Formula	Case	Theory	Remark	Result
β-Si₃N₄(0001) with NH₂ and NH coverages of 6.0 and 6.0 nm⁻²	band of the antisymmetric Ru-C stretch of C bonded to O and Ru (mixed with the skeletal bend at C bonded to three C and Ru; one mode per cell) at the reacting site after the step Ru(dmbd)(CO)3 → Ru(dmbd)(CO)2* + CO (dmbd = 2,3-dimethylbutadiene), computational cell 1.5 nm² in area	rev-vdW-DF2	such values missed their lab check in r2SCAN+rVV10; the product may have lower forms; less sure, as it couples to atoms that were held	harmonic vibrational wavenumber ν̃ 468 cm^-1
α-cristobalite SiO2(101) with 4.9 single silanols per nm²	band of the B-O stretch of O bonded to B and Hf (mixed with the B-O stretch of OH bonded to B and Hf; B-O stretch of O bonded to B and Si; one mode per cell) at the reacting site after the step B-O-H* + HfCl4 → B-O-HfCl3* + HCl (earlier: BCl3 binds at O-H and loses Cl as HCl, then H2O replaces the grafted group's Cl with OH, releasing HCl (twice)), 1.6 nm² cell	r²SCAN+rVV10	such values missed their lab check in r2SCAN+rVV10; the product may have lower forms	harmonic vibrational wavenumber ν̃ 1247 cm^-1; ω_harm (D in place of H) 1243 cm^-1
a-InGaZnO₄ (6.9 OH/nm²)	gain peak (mostly the antisymmetric C-H stretch of CH3 bonded to Si) in the infrared difference spectrum (after less before, reacting groups only, field normal to the surface, 20 cm-1 line width) of the step O-H* + O-SiMe2(NMe2)* → (O)2SiMe2* + HNMe2 (earlier: SiMe2(NMe2)2 binds at O-H and loses NMe2 as HNMe2), computational cell 1.2 nm² in area	r²SCAN+rVV10	such values missed their lab check in r2SCAN+rVV10; one small patch, and a learned potential made the glass; the product may have lower forms	harmonic vibrational wavenumber ν̃ 3057 cm^-1
hydroxyl-covered monoclinic HfO₂(001) with 7.6 bridged OH groups per nm²	band of the bend of OH bonded to two Hf and Mo (the higher in wavenumber of 2 such; one mode per cell) at the reacting site before the step O-H* + O-MoO2Cl* → (O)2MoO2* + HCl (earlier: MoO2Cl2 binds at O-H and loses Cl as HCl), computational cell 1.1 nm² in area	PBEsol	such values missed their lab check in r2SCAN+rVV10	harmonic vibrational wavenumber ν̃ 764 cm^-1
otherwise H-covered Si(110)	band of the bend of SiH bonded to three Si (the higher in wavenumber of 2 such; 2 modes per cell) at the reacting site after the step Ge2H6(g) → GeH3* + GeH3* (at two bonded surface atoms (bare Si and bare Ge)), 1.3 nm² cell	r²SCAN+rVV10	the product may have lower forms	harmonic freq. (intensity-weighted avg.) 654 cm^-1; ω_harm (D in place of H) 480 cm^-1